DFT results

We ran r2SCAN+U on ZnMnCr2F8 (C2/m) and found that its Bader partial charge averaged over Zn sites is 1.53 e, its Bader partial charge averaged over Mn sites is 1.66 e, its Bader partial charge averaged over Cr sites is 1.61 e and its Bader partial charge averaged over F sites is -0.80 e.
When BaLa3Cr3TiO12 (Pmmm) is calculated with r2SCAN+U, the Bader partial charge averaged over Ba sites is 1.56 e, the Bader partial charge averaged over La sites is 2.16 e, the Bader partial charge averaged over Cr sites is 1.87 e, the Bader partial charge averaged over Ti sites is 2.35 e and the Bader partial charge averaged over O sites is -1.33 e.
When Lu6O12W (R-3, rhombohedral) is calculated with DFT (r2SCAN), the Bader partial charge averaged over Lu sites is 2.21 e, the Bader partial charge averaged over W sites is 3.17 e and the Bader partial charge averaged over O sites is -1.37 e.
When gamma-Hf(H2PO4)(PO4)·2H2O is calculated with r2SCAN+rVV10, the Bader partial charge averaged over Hf sites is 2.86 e, the Bader partial charge averaged over H sites is 0.64 e, the Bader partial charge averaged over P sites is 3.91 e and the Bader partial charge averaged over O sites is -1.45 e.
We ran r2SCAN+rVV10 on IrNbS4 (Pmn21, orthorhombic) and found that its Bader partial charge averaged over Ir sites is 0.46 e, its Bader partial charge averaged over Nb sites is 1.95 e and its Bader partial charge averaged over S sites is -0.60 e.
We ran DFT (r2SCAN) on AgCa2In (Pmma, orthorhombic) and found that its Bader partial charge averaged over Ca sites is 1.32 e, its Bader partial charge averaged over Ag sites is -1.35 e and its Bader partial charge averaged over In sites is -1.29 e.
We ran DFT (r2SCAN) on AuGe3La2Ni4 (P-4m2, tetragonal) and found that its Bader partial charge averaged over La sites is 1.58 e, its Bader partial charge averaged over Ni sites is -0.32 e, its Bader partial charge averaged over Au sites is -0.76 e and its Bader partial charge averaged over Ge sites is -0.38 e.
When CuGaIr (P-6m2, hexagonal) is calculated with DFT (r2SCAN), the Bader partial charge averaged over Ir sites is -0.73 e, the Bader partial charge averaged over Cu sites is 0.12 e and the Bader partial charge averaged over Ga sites is 0.60 e.
When GaMnV6 (Amm2, orthorhombic) is calculated with DFT (r2SCAN), the Bader partial charge averaged over V sites is 0.31 e, the Bader partial charge averaged over Mn sites is -0.80 e and the Bader partial charge averaged over Ga sites is -1.03 e.
When ordered RbI0.2Br0.8 (Immm, orthorhombic) is calculated with r2SCAN+rVV10, the Bader partial charge averaged over Rb sites is 0.83 e, the Bader partial charge averaged over I sites is -0.81 e and the Bader partial charge averaged over Br sites is -0.84 e.
When BrCdLiS (P3m1, trigonal) is calculated with r2SCAN+rVV10, the Bader partial charge averaged over Li sites is 0.89 e, the Bader partial charge averaged over Cd sites is 0.95 e, the Bader partial charge averaged over S sites is -1.04 e and the Bader partial charge averaged over Br sites is -0.80 e.
We ran DFT (r2SCAN) on PdPt2Rh (P4/mmm, tetragonal) and found that its Bader partial charge averaged over Rh sites is 0.22 e, its Bader partial charge averaged over Pd sites is 0.12 e and its Bader partial charge averaged over Pt sites is -0.17 e.
When SrCuScS3 (P21/m) is calculated with DFT (r2SCAN), the Bader partial charge averaged over Sr sites is 1.54 e, the Bader partial charge averaged over Cu sites is 0.41 e, the Bader partial charge averaged over Sc sites is 1.87 e and the Bader partial charge averaged over S sites is -1.27 e.
We ran DFT (r2SCAN) on CuMg2Pd (P4/mmm, tetragonal) and found that its Bader partial charge averaged over Mg sites is 1.57 e, its Bader partial charge averaged over Pd sites is -1.72 e and its Bader partial charge averaged over Cu sites is -1.42 e.
When Ga4RhRu2Y (R-3m, rhombohedral) is calculated with DFT (r2SCAN), the Bader partial charge averaged over Y sites is 1.71 e, the Bader partial charge averaged over Ru sites is -0.88 e, the Bader partial charge averaged over Rh sites is -0.71 e and the Bader partial charge averaged over Ga sites is 0.19 e.
When CuRh2Zn (Cm, monoclinic) is calculated with DFT (r2SCAN), the Bader partial charge averaged over Rh sites is -0.28 e, the Bader partial charge averaged over Cu sites is 0.13 e and the Bader partial charge averaged over Zn sites is 0.42 e.
We ran DFT (r2SCAN) on CaPRh (I41md, tetragonal) and found that its Bader partial charge averaged over Ca sites is 1.43 e, its Bader partial charge averaged over Rh sites is -0.69 e and its Bader partial charge averaged over P sites is -0.74 e.
When YFeCuSi2 (I-4m2) is calculated with DFT (r2SCAN), the Bader partial charge averaged over Y sites is 1.70 e, the Bader partial charge averaged over Fe sites is -0.17 e, the Bader partial charge averaged over Cu sites is -0.41 e and the Bader partial charge averaged over Si sites is -0.56 e.
When MnS2Zr6 (P-62m, hexagonal) is calculated with DFT (r2SCAN), the Bader partial charge averaged over Zr sites is 0.83 e, the Bader partial charge averaged over Mn sites is -1.67 e and the Bader partial charge averaged over S sites is -1.67 e.
We ran r2SCAN+rVV10 on CaInSe3Tl (Cmcm, orthorhombic) and found that its Bader partial charge averaged over Tl sites is 0.61 e, its Bader partial charge averaged over Ca sites is 1.49 e, its Bader partial charge averaged over In sites is 1.00 e and its Bader partial charge averaged over Se sites is -1.04 e.
We ran DFT (r2SCAN) on AgK2O26S8 (P-1, triclinic) and found that its Bader partial charge averaged over K sites is 0.93 e, its Bader partial charge averaged over Ag sites is 1.15 e, its Bader partial charge averaged over S sites is 3.90 e and its Bader partial charge averaged over O sites is -1.32 e.
We ran r2SCAN+rVV10 on In2K2Se3 (C2/m, monoclinic) and found that its Bader partial charge averaged over K sites is 0.81 e, its Bader partial charge averaged over In sites is 0.78 e and its Bader partial charge averaged over Se sites is -1.06 e.
We ran r2SCAN+rVV10 on C14H14N4S4 (C2/c, monoclinic) and found that its Bader partial charge averaged over C sites is 0.08 e, its Bader partial charge averaged over H sites is 0.07 e, its Bader partial charge averaged over N sites is -0.76 e and its Bader partial charge averaged over S sites is 0.23 e.
We ran r2SCAN+rVV10 on KCdAuS2 (P2/c) and found that its Bader partial charge averaged over K sites is 0.83 e, its Bader partial charge averaged over Cd sites is 0.92 e, its Bader partial charge averaged over Au sites is -0.05 e and its Bader partial charge averaged over S sites is -0.85 e.
We ran DFT (r2SCAN) on InTi2Zn (P4/mmm, tetragonal) and found that its Bader partial charge averaged over Ti sites is 0.92 e, its Bader partial charge averaged over Zn sites is -0.87 e and its Bader partial charge averaged over In sites is -0.97 e.
We ran r2SCAN+rVV10 on Pu2Rb3Se6Ti (C2/m, monoclinic) and found that its Bader partial charge averaged over Rb sites is 0.78 e, its Bader partial charge averaged over Pu sites is 1.72 e, its Bader partial charge averaged over Ti sites is 1.64 e and its Bader partial charge averaged over Se sites is -1.24 e.
When AlNi5Si2 (Pbam, orthorhombic) is calculated with DFT (r2SCAN), the Bader partial charge averaged over Ni sites is -0.50 e, the Bader partial charge averaged over Al sites is 2.14 e and the Bader partial charge averaged over Si sites is 0.19 e.
When AsO5Ta (P4/n, tetragonal) is calculated with DFT (r2SCAN), the Bader partial charge averaged over Ta sites is 3.09 e, the Bader partial charge averaged over As sites is 2.97 e and the Bader partial charge averaged over O sites is -1.21 e.
We ran DFT (r2SCAN) on Ac2BaN5Np (Immm, orthorhombic) and found that its Bader partial charge averaged over Ba sites is 1.46 e, its Bader partial charge averaged over Ac sites is 1.99 e, its Bader partial charge averaged over Np sites is 2.36 e and its Bader partial charge averaged over N sites is -1.56 e.
We ran DFT (r2SCAN) on CoZn4 (I4/mmm, tetragonal) and found that its Bader partial charge averaged over Co sites is -0.13 e and its Bader partial charge averaged over Zn sites is 0.03 e.
We ran DFT (r2SCAN) on Ca3ZnIn12 (P4/mmm) and found that its Bader partial charge averaged over Ca sites is 1.30 e, its Bader partial charge averaged over Zn sites is -0.07 e and its Bader partial charge averaged over In sites is -0.32 e.
We ran DFT (r2SCAN) on Ga4Ni3PdY2 (P-4m2, tetragonal) and found that its Bader partial charge averaged over Y sites is 1.75 e, its Bader partial charge averaged over Ni sites is -0.73 e, its Bader partial charge averaged over Pd sites is -0.84 e and its Bader partial charge averaged over Ga sites is -0.12 e.